DFT results

rhombohedral V4MoSe9S [R3m]
functional: r2SCAN+rVV10
elastic stiffness constant C11: 156 GPa
elastic stiffness constant C12: 48.5 GPa
elastic stiffness constant C13: 12.1 GPa
elastic stiffness constant C33: 42.4 GPa
elastic stiffness constant C44: 12.1 GPa
elastic stiffness constant C14: -3.0 GPa

tetragonal Nb2PtAu [P4/mmm]
functional: DFT (r2SCAN)
elastic stiffness constant C11: 274 GPa
elastic stiffness constant C12: 192 GPa
elastic stiffness constant C13: 175 GPa
elastic stiffness constant C33: 342 GPa
elastic stiffness constant C44: 137 GPa
elastic stiffness constant C66: 113 GPa

monoclinic Rb3K2IO6 [C2/m]
functional: DFT (r2SCAN)
elastic stiffness constant C44: 6.3 GPa
elastic stiffness constant C55: 24.7 GPa
elastic stiffness constant C66: 21.2 GPa
elastic stiffness constant C15: 9.9 GPa
elastic stiffness constant C25: -3.6 GPa
elastic stiffness constant C35: 4.4 GPa

monoclinic La4GaTe2Se [P2/m]
functional: r2SCAN+rVV10
elastic stiffness constant C11: 97.9 GPa
elastic stiffness constant C12: 33.4 GPa
elastic stiffness constant C13: 44.2 GPa
elastic stiffness constant C22: 90.9 GPa
elastic stiffness constant C23: 49.5 GPa
elastic stiffness constant C33: 86.2 GPa